Simulation summary

crystal; space group; case; measured; functional; result
BeAl2SnN4; Pmn21; -; -; HSEsol; "calculated lowest direct bandgap 3.96 eV; theoretical density 4.71 g/cm3; decomposition energy (negative if stable) 43 meV atom⁻¹"
HoErReB6(210) surface; Pbam; -; -; r2SCAN+rVV10; surface energy per unit area 3.0 J m⁻²
Mg2ZnO3; I4/mmm; -; -; HSE06 with spin-orbit coupling where it matters, at 300 K; m*_DOS,e (HSE06) 0.32 m_e
Li2Sn2Te3; R-3m; interstitial H; -; r2SCAN, against HSE06's band edges; "donor level below the CBM 0.63 eV; acceptor level position above E_v 0.40 eV; energy separation between the deepest defect level and the nearest band edge 0.40 eV; H⁺ interstitial formation energy at the top of the valence band (chemical potential from H2 gas) 1.45 eV"
SiS4; P-4c2; -; -; r2SCAN; V/N 39 Å^3/atom
Ba4Ce4O11(O2); Pm; -; -; r2SCAN; "theoretical density 6.24 g/cm3; decomposition energy (negative if stable) 25 meV atom⁻¹; cohesive energy per atom 6.16 eV/atom"
Ag2GeS3; Cmc21; -; formation enthalpy -198 kJ/mol (298 K, EMF); HSE06; formation enthalpy -0.3 eV/atom
Ba4CuNiTi2O12; C2/m; -; -; r2SCAN; "maximum on-site magnetic moment 0.57 Bohr magnetons; μ_0M_s 0.00 T; energetic preference for ferromagnetism over the lowest-lying alternative ordering -2 meV per magnetic atom"
sinhalite (MgAlO(BO3)); -; -; density 3.48 g/cm³ (sinhalite, single crystal); r2SCAN; "theoretical density 3.36 g/cm3; decomposition energy (negative if stable) 25 meV atom⁻¹; cohesive energy per atom 6.27 eV/atom"
NdThGeTaO8; I-4; -; -; r2SCAN; "theoretical density 7.98 g/cm3; decomposition energy (negative if stable) 11 meV atom⁻¹"
W3SeS5; Cmc21; -; -; HSE06+D3; magnetic moment per atom 0.0 μB per atom
ordered Cs0.5Rb0.5Se; P-62m; -; -; r2SCAN+rVV10; V/N 41 Å^3/atom
SrZr4N6; P2/m; -; -; r2SCANh; "calculated lowest direct bandgap 2.43 eV; calculated E_g (with SOC) 2.22 eV; theoretical density 5.51 g/cm3; decomposition energy (negative if stable) 21 meV atom⁻¹"
FeAu2Al2; I4/mmm; -; -; r2SCAN; V/N 15 Å^3/atom
Ba4SrNiBi2; Pbam; -; -; r2SCAN+rVV10; "theoretical density 5.88 g/cm3; decomposition energy (negative if stable) 69 meV atom⁻¹; cohesive energy per atom 3.31 eV/atom; DOS(E_F) 0.39 per eV per atom"
stannite Cu2CdGeTe4; -; -; -; HSEsol; calculated band-gap energy 0.7 eV